Formula	Symmetry	Method	Remark	Result
TaMn	Pm-3m	PET-OMAD-S (machine-learned potential)	without LO-TO splitting	highest phonon wavenumber at q = 0 (without LO–TO splitting) 219 cm⁻¹
HfSnSe4	P2/m	r2SCAN+rVV10	doubtful: it includes the strain energy of another functional's geometry	mixing enthalpy with respect to P-3m1 SnSe2 and P-3m1 HfSe2 55.81 meV per atom
MgP3	R-3m	r²SCAN	-	E_f -0.2 eV/atom
TiAgCu	I4mm	PBEsol	-	electronic density of states near the Fermi level (within about 0.2 eV) 0.631 states/eV per atom; mean Fermi speed 2.170 10⁵ m/s; spin polarization near EF -2.58 %; elastic stiffness constant C11 155.1 GPa; elastic stiffness constant C12 159.6 GPa; elastic stiffness constant C13 111.5 GPa
NbTiSi4	Amm2	TM	-	atomic volume 14 Å³ per atom
ordered GaAs0.75Sb0.25	P3m1	r²SCAN	without LO-TO splitting	highest phonon wavenumber at q = 0 (without LO–TO splitting) 263 cm⁻¹
LaHfGe	Fmmm	r²SCAN	-	electronic density of states near the Fermi level (within about 0.4 eV) 1.140 states/eV per atom; largest normal-mode wavenumber at the simulation cell's Brillouin-zone center 179.9 cm⁻¹
CaLa2SnO	P4/mmm	vdW-DF3-opt2	-	electronic density of states near the Fermi level (within about 0.2 eV) 0.838 states/eV per atom